| Crystal | System | Method | Remark | Result |
|---|---|---|---|---|
| amorphous In-Ga-Zn oxide (In:Ga:Zn = 1:3:2) | O atom (bonded to 3 Ga; 3.54 Å from the defect) at an O vacancy (charge +2; the missing O was bonded to 2 Ga and 1 Zn; nearest metals Ga at 1.9 Å, Zn at 2.1 Å, Ga at 2.6 Å, Ga at 3.2 Å and Zn at 3.3 Å) | HSE06 on r2SCAN geometries | such values missed their lab check; a learned potential made the glass | quadrupole coupling C_Q of ¹⁷O 4.81 MHz |
| bulk diffusion of Mo in fcc Rh | - | RPBE | the same calculation in r2SCAN missed its lab check | activation energy including any defect formation 3.68 eV |